- InGaZnO$_4$ in the amorphous state, In atom (bonded to 5 O; 3.13 Å from the defect) at an O vacancy holding one H (charge +1; as H on metal; the missing O was bonded to 3 In; nearest metals In at 2.0 Å, In at 2.1 Å, In at 2.3 Å, Zn at 3.1 Å and In at 3.1 Å): LAK on r²SCAN geometries (remark: such values missed their lab check, which had only other elements; a learned potential made the glass) ¹¹⁵In quadrupolar coupling constant C_Q 199 MHz